DFT results

crystal, space group, method, remark, energy of formation [eV per atom]
CaCoIrSi2, I-4m2, optB88-vdW, doubtful: it includes the strain energy of another functional's geometry, -0.78
AlHf8, I4/mmm, OFR2, doubtful: it includes the strain energy of another functional's geometry, -0.07